Calculated properties

Task: estimate the result of a mean-field microkinetic model on rev-vdW-DF2 (worse than guessing on published processes) for thermal ALD of Ir on Ir(111) from Ir(C2H4)2Cp, then chd (doses: 10 Pa for 2 s then 100 Pa for 10 s, with 5 s purges, chd: 1,3-cyclohexadiene) (remark: this model missed its lab check; the model has no sink for the precursor's carbon, so any that stays limits growth; no growth of Ir; that may be false, as this functional puts deposition too far uphill).
Answer: net Ir atom uptake per ALD cycle at 100 °C 0.0069 atoms/nm²